{"compound": "Ga2O3 glass", "system": "point defect Zr_Ga, ⟨E_f⟩ over sites, EF = 0 relative to VBM, elemental references Zr (ω phase) and Ga (α phase)", "method": "r2SCAN meta-GGA", "remark": "the same calculation in HSE06 failed its lab check; a learned potential made the glass; only 2 of 6 sites gave a value", "formation energy (charge -1) [eV]": 0.33}
{"compound": "Hf2Si2N2O5 glass", "system": "point defect Nb_Hf, average over sites, Fermi level at the valence band maximum, μ_Nb from bcc Nb and μ_Hf from hcp Hf", "method": "r2SCAN meta-GGA", "remark": "the same calculation in HSE06 failed its lab check in oxides; a learned potential made the glass", "formation energy (charge +1) [eV]": 0.73, "formation energy (charge 0) [eV]": 3.03, "formation energy (charge -1) [eV]": 5.98}
{"compound": "amorphous AlN", "system": "interstitial B, mean over sites, Fermi level at the valence band's top, against α-rhombohedral B", "method": "r2SCAN meta-GGA", "remark": "the same calculation in HSE06 failed its lab check in oxides; a learned potential made the glass", "formation energy (charge +3) [eV]": -2.02, "formation energy (charge +2) [eV]": -0.60, "formation energy (charge +1) [eV]": 0.56}